Computed values

* Sr2SnS3F2 [Pnma]: vdW-DF2 formation energy -2.40 eV per atom
* chalcopyrite CuGaS2: r2SCAN+rVV10 formation energy -0.71 eV per atom
* gamma′-Fe4N [Pm-3m, #221]: DFT (PBEsol) formation energy -0.07 eV per atom; vs experimental value: formation enthalpy = -2.5 kcal/mol (298 K)
* orthorhombic K2AgVS4 (potassium silver vanadium sulfide) [Fddd, #70]: revPBE formation energy -0.94 eV per atom